First-principles data

WC gives HfZrO4 in Pc, No. 7 a hole effective mass mh* harmonically averaged over directions of 1.882 m₀.
SevenNet-0 (machine-learned potential) gives LuIn3 in Pm-3m (remark: without LO-TO splitting) a highest optical phonon frequency at Γ of 88 cm^-1.
PBEsol gives Ti3AlC in Pm-3m, No. 221 (at 2 GPa) a V/N of 14.0 Å3/atom.
PBE+D3 predicts that Ga4TeSeS2 in P3m1, No. 156 has a formation energy per atom of -0.55 eV atom⁻¹.